DFT results

Crystal & Space group & Theory & Result \\
\hline
MgPd6P & R-3 & r²SCAN & mean Bader charge (Mg) 1.60 e; mean Bader charge (Pd) -0.34 e; mean Bader charge (P) 0.42 e \\
AlP3 & R-3m & r²SCAN & mean Bader charge (Al) 2.05 e; mean Bader charge (P) -0.68 e \\
Sr₄LaZn₅ & P4/mmm, No. 123 & r²SCAN & mean Bader charge (Sr) 1.23 e; mean Bader charge (La) 1.13 e; mean Bader charge (Zn) -1.21 e \\
C8H14K2O12 & P21/c & r2SCAN+rVV10 & mean Bader charge (K) 0.89 e; mean Bader charge (H) 0.47 e; mean Bader charge (C) 0.86 e; mean Bader charge (O) -1.27 e \\
Fe₃Te₂ & Ibam, No. 72 & r2SCAN+rVV10 & mean Bader charge (Fe) 0.34 e; mean Bader charge (Te) -0.51 e \\
Hf4SiN2 & Cmcm & r²SCAN & mean Bader charge (Hf) 1.49 e; mean Bader charge (Si) -1.97 e; mean Bader charge (N) -1.98 e \\
YAtBr₂ & C2/m, No. 12 & r2SCAN+rVV10 & mean Bader charge (Y) 2.03 e; mean Bader charge (At) -0.60 e; mean Bader charge (Br) -0.71 e \\
La₂CuS₄ & P2₁/c, No. 14 & r²SCAN & mean Bader charge (La) 1.91 e; mean Bader charge (Cu) 0.45 e; mean Bader charge (S) -1.07 e \\
LaMg₉Zn₂ & I4₁/amd, No. 141 & r²SCAN & mean Bader charge (La) 1.17 e; mean Bader charge (Zn) -4.07 e \\
Sc₆C₂NSe₃ & C2/m, No. 12 & r²SCAN & mean Bader charge (Sc) 1.74 e; mean Bader charge (C) -2.22 e; mean Bader charge (N) -1.95 e; mean Bader charge (Se) -1.35 e \\
Ba3Al2Bi4 & C2/c & r2SCAN+rVV10 & mean Bader charge (Ba) 1.31 e; mean Bader charge (Al) 1.34 e; mean Bader charge (Bi) -1.65 e \\
CaCrH₅ & Pnma, No. 62 & r²SCAN & mean Bader charge (Ca) 1.54 e; mean Bader charge (Cr) 1.19 e; mean Bader charge (H) -0.55 e \\
CaMgPtSn & Cmc2₁, No. 36 & r²SCAN & mean Bader charge (Ca) 1.38 e; mean Bader charge (Mg) 1.49 e; mean Bader charge (Pt) -2.22 e; mean Bader charge (Sn) -0.64 e \\
YFeCo & Imma, No. 74 & r²SCAN & mean Bader charge (Y) 1.43 e; mean Bader charge (Fe) -0.54 e; mean Bader charge (Co) -0.89 e \\
Ca₂Pd₃GaSi₄ & P4̄m2, No. 115 & r²SCAN & mean Bader charge (Ca) 1.41 e; mean Bader charge (Pd) -1.13 e; mean Bader charge (Ga) 0.13 e; mean Bader charge (Si) 0.11 e \\
Ba₂MgSnS₅ & Cmc2₁, No. 36 & r2SCAN+rVV10 & mean Bader charge (Ba) 1.48 e; mean Bader charge (Mg) 1.69 e; mean Bader charge (Sn) 1.57 e; mean Bader charge (S) -1.24 e \\